{"compound": "Cs2Ba(SeO3)2", "space_group": "R-3m", "method": "r2SCAN meta-GGA", "density of states effective mass for electrons [m_e]": 6.1, "effective density of states for electrons at T = 300 K [cm^-3]": 3.8e+20, "spacing of the two lowest CBs [eV]": 0.11, "effective mass of a hole (m*_h) [m_e]": 5.8, "density of states effective mass of holes [m_e]": 13, "N_v at 300 K [cm^-3]": 1.1e+21}
{"compound": "Li3US4", "space_group": "P2/c", "method": "r2SCAN meta-GGA", "density of states effective mass for electrons [m_e]": 15, "effective density of states for electrons at T = 300 K [cm^-3]": 1.5e+21, "CB1–CB2 separation within the CBM spin channel [eV]": 0.00, "density of states effective mass of holes [m_e]": 26, "N_v at 300 K [cm^-3]": 3.4e+21, "splitting between the top valence band and the next same-spin band [eV]": 0.00}
{"compound": "Na2HgGeO4", "space_group": "Pmn21", "method": "r2SCAN meta-GGA", "density of states effective mass for electrons [m_e]": 0.35, "effective density of states for electrons at T = 300 K [cm^-3]": 5.3e+18, "spacing of the two lowest CBs [eV]": 1.85, "effective mass of a hole (m*_h) [m_e]": 8.9, "density of states effective mass of holes [m_e]": 20, "N_v at 300 K [cm^-3]": 2.2e+21}
{"compound": "C12H12AgNO3S", "space_group": "P21", "method": "r²SCAN+rVV10", "density of states effective mass for electrons [m_e]": 3.5, "effective density of states for electrons at T = 300 K [cm^-3]": 1.6e+20, "spacing of the two lowest CBs [eV]": 0.33, "effective mass of a hole (m*_h) [m_e]": 16, "density of states effective mass of holes [m_e]": 8.9, "N_v at 300 K [cm^-3]": 6.7e+20}
{"compound": "ZrF4", "space_group": "P42/m", "method": "r2SCAN meta-GGA", "density of states effective mass for electrons [m_e]": 2.6, "effective density of states for electrons at T = 300 K [cm^-3]": 1.1e+20, "spacing of the two lowest CBs [eV]": 0.19, "effective mass of a hole (m*_h) [m_e]": 4.6, "density of states effective mass of holes [m_e]": 8.9, "N_v at 300 K [cm^-3]": 6.6e+20}
{"compound": "La2Hf2O5Te2", "space_group": "I4/mmm", "method": "r²SCAN+rVV10", "density of states effective mass for electrons [m_e]": 0.98, "effective density of states for electrons at T = 300 K [cm^-3]": 2.4e+19, "spacing of the two lowest CBs [eV]": 0.04, "effective mass of a hole (m*_h) [m_e]": 0.57, "density of states effective mass of holes [m_e]": 1.9, "N_v at 300 K [cm^-3]": 6.5e+19}
{"compound": "BaBiO(BO3)", "space_group": "C2/m", "method": "r2SCAN meta-GGA", "density of states effective mass for electrons [m_e]": 0.91, "effective density of states for electrons at T = 300 K [cm^-3]": 2.2e+19, "spacing of the two lowest CBs [eV]": 1.17, "effective mass of a hole (m*_h) [m_e]": 4.8, "density of states effective mass of holes [m_e]": 9.9, "N_v at 300 K [cm^-3]": 7.8e+20}
{"compound": "ordered Ba0.5Ca0.5Te", "space_group": "I41/amd", "method": "r²SCAN+rVV10", "density of states effective mass for electrons [m_e]": 0.71, "effective density of states for electrons at T = 300 K [cm^-3]": 1.5e+19, "spacing of the two lowest CBs [eV]": 0.00, "effective mass of a hole (m*_h) [m_e]": 0.60, "density of states effective mass of holes [m_e]": 1.1, "N_v at 300 K [cm^-3]": 2.8e+19}
{"compound": "Ba2CrUO6", "space_group": "Fm-3m", "method": "r²SCAN+U", "density of states effective mass for electrons [m_e]": 9.2, "effective density of states for electrons at T = 300 K [cm^-3]": 7e+20, "CB1–CB2 separation within the CBM spin channel [eV]": 0.17, "density of states effective mass of holes [m_e]": 19, "N_v at 300 K [cm^-3]": 2.1e+21, "splitting between the top valence band and the next same-spin band [eV]": 0.16}
{"compound": "CdGaCrO4", "space_group": "Imma", "method": "r²SCAN+U", "density of states effective mass for electrons [m_e]": 0.32, "effective density of states for electrons at T = 300 K [cm^-3]": 4.5e+18, "CB1–CB2 separation within the CBM spin channel [eV]": 0.88, "effective mass of a hole (m*_h) [m_e]": 3.4, "density of states effective mass of holes [m_e]": 7.1, "N_v at 300 K [cm^-3]": 4.7e+20}
{"compound": "CuMg2WO6", "space_group": "P1", "method": "r2SCAN meta-GGA", "density of states effective mass for electrons [m_e]": 17, "effective density of states for electrons at T = 300 K [cm^-3]": 1.8e+21, "CB1–CB2 separation within the CBM spin channel [eV]": 1.98, "effective mass of a hole (m*_h) [m_e]": 1.8, "density of states effective mass of holes [m_e]": 4.1, "N_v at 300 K [cm^-3]": 2.1e+20}
{"compound": "CsPb3Br7", "space_group": "C2/m", "method": "r²SCAN+rVV10", "density of states effective mass for electrons [m_e]": 1.2, "effective density of states for electrons at T = 300 K [cm^-3]": 3.2e+19, "spacing of the two lowest CBs [eV]": 0.67, "effective mass of a hole (m*_h) [m_e]": 1.4, "density of states effective mass of holes [m_e]": 3.9, "N_v at 300 K [cm^-3]": 1.9e+20}